First-principles data

SiH3(NEt2) adsorbed on α-quartz SiO2(0001) with 9.7 geminal silanols per nm² (molecularly adsorbed at 0.70 per nm²) was studied in r²SCAN+rVV10 (remark: this method missed its lab check), where its adsorption energy (negative if bound) equals -0.70 eV.
Within RPA@PBEsol//r²SCAN+rVV10, HCl adsorbed on fluorinated monoclinic HfO2(-111), with 18.3 F per nm² (coverage 0.76 per nm², intact) (remark: not checked against measurements; the surface is metastable, as it has a lower form; a bond of the surface opens) is found to have an adsorption energy (negative if bound) of -0.29 eV.
InCl3 adsorbed on Si(111), with one H on each top Si atom (coverage 0.87 per nm², intact) was studied in ωB97M-V//r²SCAN+rVV10 (remark: not checked against measurements; counts from the monomer, though the vapour can be largely dimers), where its adsorption energy (negative if bound) equals -0.62 eV.
benzaldehyde adsorbed on amorphous Al2O3 with 7.2 OH per nm² (molecularly adsorbed at 0.90 per nm²) was studied in ωB97M-V//r²SCAN+rVV10 (remark: not checked against measurements; one small patch, and a learned potential made the glass; the surface is metastable, as it has a lower form), where its adsorption energy (negative if bound) equals -1.23 eV.